PBEsol gives Al2In2SbTe3 [Imm2] an average volume per atom of 26.4 Å³ per atom.
vdW-DF-C09 gives the lithium palladium sulfide Li2PdS2 [Cmc2_1] an average volume per atom of 15.9 Å³ per atom.
SevenNet-l3i5 (machine-learned potential) predicts that the titanium aluminum carbide Ti2AlC [R3m] has an average volume per atom of 14.0 Å³ per atom.
MACE-MPA-0 (machine-learned potential) gives Ru5Pt2Ni [R-3m] an average volume per atom of 14.4 Å³ per atom.